Calculated properties

bare W(110), reaction Mo(MeCp)(CO)2(NO) → O* + C8H7MoNO2* (Mo(MeCp)(CO)2(NO) = dicarbonyl(methylcyclopentadienyl)(nitrosyl)molybdenum) at a full inhibitor layer of aniline (bound by aniline → C6H6N* + ½ H2; 2.7 per nm²), less one molecule per cell,, 1.48 nm² cell, gas at 10 Pa / transition-state theory on r2SCAN+rVV10 (remark: not checked against measurements; an upper limit; with estimated vibrations) / log10 γ (γ = reaction probability per collision) at 250 °C 0.0
clean Cu(110) surface, reaction MoO2Cl2 → MoO2Cl* + Cl*, surface cell area 1.08 nm², p = 10 Pa / transition-state theory on optB88-vdW//r2SCAN+rVV10 (remark: r2SCAN+rVV10 missed its lab check on sticking probabilities; an upper limit; no saddle was found) / log10 γ (γ = reaction probability per collision) at 250 °C 0.0
bare TiN(100), reaction [C4H9S]* + RuCpEt(CO)2 → [C4H9S]Ru(C5H5)Et(CO)* + CO (RuCpEt(CO)2 = dicarbonyl(cyclopentadienyl)(ethyl)ruthenium) at a full inhibitor layer of butanethiol (bound by BuSH → C4H9S* + ½ H2; 5.6 per nm²), less one molecule per cell,, 1.78 nm² cell, gas at 10 Pa / transition-state theory on optB88-vdW//r2SCAN+rVV10 (remark: not checked against measurements; a higher saddle may lie on the way; from a constrained structure, not a true saddle; the reference layer relaxed to a lower form; with estimated vibrations) / log10 γ (γ = reaction probability per collision) at 250 °C -31.6
non-crystalline SiO₂ with 4.1 surface OH groups per square nanometer, reaction [C2H3O2]* + Mo(PhEt)2 → [C2H3O2]Mo(PhEt)* + PhEt (Mo(PhEt)2 = bis(ethylbenzene)molybdenum) at a full inhibitor layer of acetic acid (bound by AcOH + OH* → C2H3O2* + H2O; 3.4 per nm²), less one molecule per cell,, surface cell area 1.45 nm², p = 10 Pa / transition-state theory on optB88-vdW//r2SCAN+rVV10 (remark: not checked against measurements; from a constrained structure, not a true saddle; one patch of a glass that a learned potential made; the constraint may raise the top; the products lie above the transition state; the slab has a lower form; with estimated vibrations) / log10 γ (γ = reaction probability per collision) at 250 °C -12.8